Calculated properties

Task: estimate the PET-MAD-S 1.6 (machine-learned potential) result for Ga3B3As4P2 in P3m1 (remark: without LO-TO splitting).
Answer: highest optical phonon frequency at Γ 724 cm^-1

Q: What does SevenNet-0 (machine-learned potential) give for AgCd2AlS4 in Aem2?
A: The arithmetic mean of the Voigt and Reuss shear moduli is 15.86 GPa, the aggregate Young's modulus Y (VRH) is 43.27 GPa, the highest phonon frequency at q = 0 for the cell used in the calculation is 429.3 cm^-1, the total energy with respect to the I-42m-ordered phase is 38.84 meV/atom, the Poisson's ratio (Hill) is 0.364 and the polycrystalline P-wave velocity is 4.194 km s⁻¹.